First-principles data

We ran GGA-PBEsol on adsorbed atomic Br on the (0001) surface of Ru (P63/mmc) (unreconstructed, with the A step (close-packed, with a square microfacet), on the vicinal (01-19) surface with terraces 10.5 Å wide on average, between A and B steps in turn, one Br per 8.1 Å of step, with Br at the step, in an hcp hollow, bonded to 2 Ru of the step's edge and 1 Ru of the terrace) and found that its height above the unrelaxed step edge is 1.94 Å, its offset from the unrelaxed step edge towards the lower terrace is -0.61 Å and its shortest Br-Ru distance is 2.54 Å.
When the solute Bi on the (110) surface of Mo (Im-3m) (unreconstructed, with the step along [1-11], on the vicinal (5 4 -1) surface with terraces 11.5 Å wide, one Bi per 8.1 Å of step, with Bi in place of a top-layer Mo atom at the step's foot) is calculated with GGA-PBEsol (remark: the guest largely left this site as it relaxed), the height above the unrelaxed step edge is -0.56 Å, the offset from the unrelaxed step edge towards the lower terrace is 2.20 Å and the shortest Bi-Mo distance is 2.79 Å.